DFT results

Within r2SCAN+D3(BJ), ordered MoS1.75Se0.25 (Cm) (+0.8% isotropic strain within the (100) plane) is found to have an elastic strain energy of 1.840 meV atom⁻¹ and an average in-plane stress (tensile positive) of 2.192 GPa.
Within PBEsol, ordered Ga0.5Al0.5Sb0.25P0.25As0.5 (Aem2) (-4.5% isotropic strain within the (010) plane) is found to have an elastic strain energy of 44.69 meV atom⁻¹ and an average in-plane stress (tensile positive) of -6.670 GPa.